DFT results

With PBEsol, we obtain for KLiZnTe2 [I-4m2] a volume of 27 Å³ per atom. Calculations on ZnCuBa4 [#123] with optPBE-vdW yield a volume of 42 Å³ per atom. With MACE-MPA-0 (machine-learned potential), we obtain for AgPdO2 [#47] (+2% (001) biaxial strain) a volume of 14 Å³ per atom. With HSE06, we obtain for CrNb4 [#166] a volume of 17 Å³ per atom.